DFT results

clean GaAs(110) surface, O atom (bonded to 3 Ga of the surface) of reacted N2O (split into N2 (with no bond to the surface) and O (on Ga)), adsorbed at a surface density of 0.74 × 10¹⁴ per cm²
functional: r2SCAN+rVV10
remark: other products may be lower
smallest r(O–Ga) to a substrate atom: 1.89 Å
longest O–Ga bond length to the surface: 2.01 Å
height relative to the topmost heavy atom of the surface before adsorption: -0.9 Å

hydroxyl-covered β-Ga2O3(010) slab with 5.8 terminal and 5.8 bridging OH per nm² of surface, surface O atom (bonded to 2 Ga, and to Ti of the adsorbate; 1.8 Å below the adsorbate-free surface's top heavy atom) beside the adsorbed product of the step O-H* + TiCl4 → O-TiCl3* + HCl, adsorbed at a surface density of 0.73 × 10¹⁴ per cm²
functional: r2SCAN+rVV10
remark: the product may have lower forms
smallest bonded O–Ga distance: 1.86 Å
largest bond length d(O–Ga): 1.97 Å
length of the O-Ti bond to the adsorbed species: 1.88 Å